Computed values

| crystal | space group | system | functional | result |
|---|---|---|---|---|
| Cu7Ag2NiPt2 | Pmm2, No. 25 | - | r²SCAN+rVV10 | DOS near E_F (about ±0.4 eV) 0.445 states/eV per atom |
| Ru3RhCo2Al6 | Cmmm | +1.6% biaxial strain in the (001) plane, other dimensions held | r²SCAN | DOS near E_F (about ±0.4 eV) 0.535 states/eV per atom; strain energy per atom 9.599 meV atom⁻¹; ⟨σ_∥⟩ (tension positive) 7.531 GPa |